scission of surface-bound SiHCH₃ into surface-bound CH₃ and SiH on Co(0001)
functional: harmonic transition-state theory on optB88-vdW//rev-vdW-DF2
remark: the same calculation in rev-vdW-DF2 missed its lab check on barriers
decadic logarithm of the forward rate coefficient in s⁻¹ at 200 °C: 0.5
decadic logarithm of the forward rate coefficient in s⁻¹ at 300 °C: 2.5
decadic logarithm of the forward rate coefficient in s⁻¹ at 400 °C: 3.9
log10 of the backward rate constant in site⁻¹ s⁻¹ at 300 °C and unit coverages: 7.5

the reaction Rh(CH2CHCH2)(CO)2* → Rh(CH2CHCH)(CO)2* + H* on Rh(111)
functional: harmonic transition-state theory on r2SCAN+rVV10//rev-vdW-DF2
remark: the same calculation in rev-vdW-DF2 missed its lab check on barriers; the slab's lower magnetic state isn't used
decadic logarithm of the forward rate coefficient in s⁻¹ at 200 °C: 8.0
decadic logarithm of the forward rate coefficient in s⁻¹ at 300 °C: 8.7
decadic logarithm of the forward rate coefficient in s⁻¹ at 400 °C: 9.3
log10 of the backward rate constant in site⁻¹ s⁻¹ at 300 °C and unit coverages: 5.3
log₁₀ of the surface reaction probability per collision from the gas phase at 300 °C: 0.0

reaction AlCpI* → Al(Cp)* + I* on Al/Ir-terminated IrAl(110)
functional: harmonic transition-state theory on optB88-vdW//rev-vdW-DF2
remark: the same calculation in rev-vdW-DF2 missed its lab check on barriers; the saddle has no imaginary mode on a rigid slab; close to its periodic image, so may depend on the cell's size
decadic logarithm of the forward rate coefficient in s⁻¹ at 200 °C: 4.9
decadic logarithm of the forward rate coefficient in s⁻¹ at 300 °C: 6.2
decadic logarithm of the forward rate coefficient in s⁻¹ at 400 °C: 7.1
log10 of the backward rate constant in site⁻¹ s⁻¹ at 300 °C and unit coverages: 3.3

NH₃* + I* -> NH₂* + HI* step on the Al-terminated θ-CuAl₂(001) slab
functional: harmonic transition-state theory on optB88-vdW//rev-vdW-DF2
remark: the same calculation in rev-vdW-DF2 missed its lab check on barriers; the barrier may be too low, as DFT didn't follow the whole path; a lower minimum lies just before the saddle
200 °C forward rate constant per site at unit coverages, log10(k/s⁻¹): -2.0
300 °C forward rate constant per site at unit coverages, log10(k/s⁻¹): 0.9
400 °C forward rate constant per site at unit coverages, log10(k/s⁻¹): 2.9

the reaction CCN* → C2* + N* on Ni-terminated δ-Ni2Si(100) (axes b < a < c)
functional: harmonic transition-state theory on RPBE//rev-vdW-DF2
decadic logarithm of the forward rate coefficient in s⁻¹ at 200 °C: -9.6
decadic logarithm of the forward rate coefficient in s⁻¹ at 300 °C: -5.7
decadic logarithm of the forward rate coefficient in s⁻¹ at 400 °C: -3.0
log10 of the backward rate constant in site⁻¹ s⁻¹ at 300 °C and unit coverages: -2.2

reaction of adsorbed H₂ with adsorbed Cl to give adsorbed HCl and adsorbed H on the Al-terminated (110) surface of Al₃Ta
functional: harmonic transition-state theory on rev-vdW-DF2
remark: this method missed its lab check on barriers
200 °C forward rate constant per site at unit coverages, log10(k/s⁻¹): -4.3
300 °C forward rate constant per site at unit coverages, log10(k/s⁻¹): -1.8
400 °C forward rate constant per site at unit coverages, log10(k/s⁻¹): 0.0
log10 of the backward rate constant in site⁻¹ s⁻¹ at 300 °C and unit coverages: 12.7

CHOH* → HCO* + H* on Ir(111)
functional: harmonic transition-state theory on RPBE//rev-vdW-DF2
decadic logarithm of the forward rate coefficient in s⁻¹ at 200 °C: 9.6
decadic logarithm of the forward rate coefficient in s⁻¹ at 300 °C: 10.1
decadic logarithm of the forward rate coefficient in s⁻¹ at 400 °C: 10.5
log10 of the backward rate constant in site⁻¹ s⁻¹ at 300 °C and unit coverages: 8.4

side-chain bond scission in cyclo[C(C(CH₂)(CH₃))CHCHC(CH₃)CHCH]* to form cyclo[C(C(CH)(CH₃))CHCHC(CH₃)CHCH]* and H* on Ru(10-11)
functional: harmonic transition-state theory on rev-vdW-DF2
remark: this method missed its lab check on barriers
decadic logarithm of the forward rate coefficient in s⁻¹ at 200 °C: 9.9
decadic logarithm of the forward rate coefficient in s⁻¹ at 300 °C: 10.5
decadic logarithm of the forward rate coefficient in s⁻¹ at 400 °C: 10.9
log10 of the backward rate constant in site⁻¹ s⁻¹ at 300 °C and unit coverages: 7.4
log₁₀ of the surface reaction probability per collision from the gas phase at 300 °C: 0.0

surface reaction CH₃OH(ads) + F(ads) → CH₃O(ads) + HF(ads) on Mo(110) bearing 10.7 preadsorbed F per nm², surface cell area 1.12 nm²
functional: harmonic transition-state theory on r2SCAN+rVV10//rev-vdW-DF2
remark: the same calculation in rev-vdW-DF2 missed its lab check on clean surfaces' barriers; the layer rearranges into a lower form than its reference; the layer rearranges into a higher form than its reference, and a lower one may exist; the layer has a lower arrangement that the search missed
200 °C forward rate constant per site at unit coverages, log10(k/s⁻¹): 7.4
300 °C forward rate constant per site at unit coverages, log10(k/s⁻¹): 8.5
400 °C forward rate constant per site at unit coverages, log10(k/s⁻¹): 9.2

*Mo(NH)Cl + *H → *Mo(NH) + *HCl over Mo/N-terminated β-phase Mo₂N(001)
functional: harmonic transition-state theory on optB88-vdW//rev-vdW-DF2
remark: the same calculation in rev-vdW-DF2 missed its lab check on barriers; the program warned about an electronic state; probably too high; only an estimate, as no saddle converged
200 °C forward rate constant per site at unit coverages, log10(k/s⁻¹): -17.8
300 °C forward rate constant per site at unit coverages, log10(k/s⁻¹): -12.1
400 °C forward rate constant per site at unit coverages, log10(k/s⁻¹): -8.2
log10 of the backward rate constant in site⁻¹ s⁻¹ at 300 °C and unit coverages: 11.2

*CCHCHC → *CHCHC + *C on C49-TiSi₂(021) (Si-terminated, cell axes a < c < b)
functional: harmonic transition-state theory on r2SCAN+rVV10//rev-vdW-DF2
remark: the same calculation in rev-vdW-DF2 missed its lab check on barriers
decadic logarithm of the forward rate coefficient in s⁻¹ at 200 °C: -2.2
decadic logarithm of the forward rate coefficient in s⁻¹ at 300 °C: 0.5
decadic logarithm of the forward rate coefficient in s⁻¹ at 400 °C: 2.4
log10 of the backward rate constant in site⁻¹ s⁻¹ at 300 °C and unit coverages: -3.7

reaction Ru(C6H6)* → Ru(cyclo[CCHCHCHCHCH])* + H* on Al-terminated RuAl(100)
functional: harmonic transition-state theory on rev-vdW-DF2
remark: this method missed its lab check on barriers
decadic logarithm of the forward rate coefficient in s⁻¹ at 200 °C: -8.7
decadic logarithm of the forward rate coefficient in s⁻¹ at 300 °C: -4.9
decadic logarithm of the forward rate coefficient in s⁻¹ at 400 °C: -2.3
log10 of the backward rate constant in site⁻¹ s⁻¹ at 300 °C and unit coverages: 3.5

the reaction ScCl* → Sc* + Cl* on Sc/Si-terminated ScSi(010) (axes c < a < b)
functional: harmonic transition-state theory on RPBE//rev-vdW-DF2
remark: the program warned about an electronic state
decadic logarithm of the forward rate coefficient in s⁻¹ at 200 °C: 4.7
decadic logarithm of the forward rate coefficient in s⁻¹ at 300 °C: 6.1
decadic logarithm of the forward rate coefficient in s⁻¹ at 400 °C: 7.1
log10 of the backward rate constant in site⁻¹ s⁻¹ at 300 °C and unit coverages: 11.1

WO₂F₂* → WO₂F* + F* on W(110)
functional: harmonic transition-state theory on rev-vdW-DF2
remark: this method missed its lab check on barriers
decadic logarithm of the forward rate coefficient in s⁻¹ at 200 °C: 4.7
decadic logarithm of the forward rate coefficient in s⁻¹ at 300 °C: 6.2
decadic logarithm of the forward rate coefficient in s⁻¹ at 400 °C: 7.2
log10 of the backward rate constant in site⁻¹ s⁻¹ at 300 °C and unit coverages: 4.7
log₁₀ of the surface reaction probability per collision from the gas phase at 300 °C: 0.0

the reaction CH3NC(CH3)NCH2* → CH3NC(CH3)NCH* + H* on Al/Ni-terminated NiAl(110)
functional: harmonic transition-state theory on r2SCAN+rVV10//rev-vdW-DF2
remark: the same calculation in rev-vdW-DF2 missed its lab check on barriers
decadic logarithm of the forward rate coefficient in s⁻¹ at 200 °C: 7.1
decadic logarithm of the forward rate coefficient in s⁻¹ at 300 °C: 8.2
decadic logarithm of the forward rate coefficient in s⁻¹ at 400 °C: 8.9
log10 of the backward rate constant in site⁻¹ s⁻¹ at 300 °C and unit coverages: 7.8
log₁₀ of the surface reaction probability per collision from the gas phase at 300 °C: 0.0

cyclo[CH₂CH₂CH₂CHCH]* ⟶ cyclo[CH₂CH₂CHCHCH]* + H* on Al₃Ti(110) with Al termination
functional: harmonic transition-state theory on rev-vdW-DF2
remark: this method missed its lab check on barriers
decadic logarithm of the forward rate coefficient in s⁻¹ at 200 °C: 2.4
decadic logarithm of the forward rate coefficient in s⁻¹ at 300 °C: 4.1
decadic logarithm of the forward rate coefficient in s⁻¹ at 400 °C: 5.3
log₁₀ of the surface reaction probability per collision from the gas phase at 300 °C: -7.7

the reaction Si3H8* → SiH3SiH2* + SiH3* on Mo/Si-terminated tetragonal MoSi2(110)
functional: harmonic transition-state theory on r2SCAN+rVV10//rev-vdW-DF2
remark: the same calculation in rev-vdW-DF2 missed its lab check on barriers; an adsorbate has partly split; it probably has a faster way to split
decadic logarithm of the forward rate coefficient in s⁻¹ at 200 °C: 10.9
decadic logarithm of the forward rate coefficient in s⁻¹ at 300 °C: 11.1
decadic logarithm of the forward rate coefficient in s⁻¹ at 400 °C: 11.3
log10 of the backward rate constant in site⁻¹ s⁻¹ at 300 °C and unit coverages: 10.4

NH₂NH* → NH₂N* + H* on Ni(111)
functional: harmonic transition-state theory on r2SCAN+rVV10//rev-vdW-DF2
remark: the same calculation in rev-vdW-DF2 missed its lab check on barriers
decadic logarithm of the forward rate coefficient in s⁻¹ at 200 °C: 1.9
decadic logarithm of the forward rate coefficient in s⁻¹ at 300 °C: 4.1
decadic logarithm of the forward rate coefficient in s⁻¹ at 400 °C: 5.6
log10 of the backward rate constant in site⁻¹ s⁻¹ at 300 °C and unit coverages: 2.2

the reaction acac* → CH3C(O)CHC(CH2)O* + H* on Si-terminated IrSi(011) (axes b < a < c), acac: acetylacetonate
functional: harmonic transition-state theory on r2SCAN+rVV10//rev-vdW-DF2
remark: the same calculation in rev-vdW-DF2 missed its lab check on barriers
decadic logarithm of the forward rate coefficient in s⁻¹ at 200 °C: 9.7
decadic logarithm of the forward rate coefficient in s⁻¹ at 300 °C: 10.5
decadic logarithm of the forward rate coefficient in s⁻¹ at 400 °C: 11.0
log10 of the backward rate constant in site⁻¹ s⁻¹ at 300 °C and unit coverages: 5.1

*SiI₂N(CH₃)₂ → *N(CH₃)₂ + *SiI₂ on the Si-terminated (10-12) facet of TaSi₂
functional: harmonic transition-state theory on optB88-vdW//rev-vdW-DF2
remark: the same calculation in rev-vdW-DF2 missed its lab check on barriers
decadic logarithm of the forward rate coefficient in s⁻¹ at 200 °C: 7.1
decadic logarithm of the forward rate coefficient in s⁻¹ at 300 °C: 8.2
decadic logarithm of the forward rate coefficient in s⁻¹ at 400 °C: 8.9
log10 of the backward rate constant in site⁻¹ s⁻¹ at 300 °C and unit coverages: 8.4

the reaction Ta(NH2)F5* → TaF5* + NH2* on N-terminated ε-TaN(10-11)
functional: harmonic transition-state theory on rev-vdW-DF2
remark: this method missed its lab check on barriers; a bond is so stretched that an adsorbate may be little more than its pieces; the barrier may be far too high, as the path may not begin at the reactant's lowest pose
decadic logarithm of the forward rate coefficient in s⁻¹ at 200 °C: 3.8
decadic logarithm of the forward rate coefficient in s⁻¹ at 300 °C: 5.7
decadic logarithm of the forward rate coefficient in s⁻¹ at 400 °C: 7.0

HCO* dissociation to CO* + H* on Si-terminated PtSi(011) (cell axes ordered b < a < c)
functional: harmonic transition-state theory on optB88-vdW//rev-vdW-DF2
remark: the same calculation in rev-vdW-DF2 missed its lab check on barriers
decadic logarithm of the forward rate coefficient in s⁻¹ at 200 °C: 8.1
decadic logarithm of the forward rate coefficient in s⁻¹ at 300 °C: 9.3
decadic logarithm of the forward rate coefficient in s⁻¹ at 400 °C: 10.1
log10 of the backward rate constant in site⁻¹ s⁻¹ at 300 °C and unit coverages: 6.4

the reaction CoCl2* + Al* → AlCl* + CoCl* on Al/Co-terminated CoAl(110)
functional: harmonic transition-state theory on RPBE//rev-vdW-DF2
remark: the saddle is only one stage's, and another may be higher; a lower minimum lies just before the saddle; DFT didn't follow the whole path
200 °C forward rate constant per site at unit coverages, log10(k/s⁻¹): 13.0
300 °C forward rate constant per site at unit coverages, log10(k/s⁻¹): 13.1
400 °C forward rate constant per site at unit coverages, log10(k/s⁻¹): 13.1

reaction ring-C6* → chain-C6* on Si-terminated tetragonal WSi2(112), chain-C6: a chain of bare carbon atoms, ring-C6: a ring of bare carbon atoms
functional: harmonic transition-state theory on rev-vdW-DF2
remark: this method missed its lab check on barriers; the surface itself rearranges; a pose that displaces a surface atom is lower
decadic logarithm of the forward rate coefficient in s⁻¹ at 200 °C: 1.8
decadic logarithm of the forward rate coefficient in s⁻¹ at 300 °C: 3.9
decadic logarithm of the forward rate coefficient in s⁻¹ at 400 °C: 5.4

reaction Ru(chd)(CO)3* → Ru(chd)(CO)2* + CO* on Ru/Si-terminated CsCl-type RuSi(110), chd: 1,3-cyclohexadiene
functional: harmonic transition-state theory on RPBE//rev-vdW-DF2
remark: DFT didn't follow the whole path; the saddle is mainly another motion than the bond's breaking; the reactant is unbound in this method, so this means little
decadic logarithm of the forward rate coefficient in s⁻¹ at 200 °C: 5.6
decadic logarithm of the forward rate coefficient in s⁻¹ at 300 °C: 6.7
decadic logarithm of the forward rate coefficient in s⁻¹ at 400 °C: 7.4

COOH(a) → CO(a) + OH(a), RhAl(110), Al/Rh termination
functional: harmonic transition-state theory on r2SCAN+rVV10//rev-vdW-DF2
remark: the same calculation in rev-vdW-DF2 missed its lab check on barriers; the saddle is mainly another motion than the bond's breaking
decadic logarithm of the forward rate coefficient in s⁻¹ at 200 °C: 6.4
decadic logarithm of the forward rate coefficient in s⁻¹ at 300 °C: 7.6
decadic logarithm of the forward rate coefficient in s⁻¹ at 400 °C: 8.5
log10 of the backward rate constant in site⁻¹ s⁻¹ at 300 °C and unit coverages: -2.3

reaction Al(N(CH3)2)(MeCp)* → Al(N(CH3)2)* + (MeCp)* on Al/Sc-terminated Al3Sc(111)
functional: harmonic transition-state theory on optB88-vdW//rev-vdW-DF2
remark: the same calculation in rev-vdW-DF2 missed its lab check on barriers; the surface itself rearranges
decadic logarithm of the forward rate coefficient in s⁻¹ at 200 °C: 9.3
decadic logarithm of the forward rate coefficient in s⁻¹ at 300 °C: 9.9
decadic logarithm of the forward rate coefficient in s⁻¹ at 400 °C: 10.3
log10 of the backward rate constant in site⁻¹ s⁻¹ at 300 °C and unit coverages: 7.1

dissociation of adsorbed CH₃NH into adsorbed CH₂NH and an adsorbed H atom on Si-terminated MnP-type RhSi(011) (axes b < a < c)
functional: harmonic transition-state theory on RPBE//rev-vdW-DF2
decadic logarithm of the forward rate coefficient in s⁻¹ at 200 °C: 2.3
decadic logarithm of the forward rate coefficient in s⁻¹ at 300 °C: 4.0
decadic logarithm of the forward rate coefficient in s⁻¹ at 400 °C: 5.1
log10 of the backward rate constant in site⁻¹ s⁻¹ at 300 °C and unit coverages: 12.5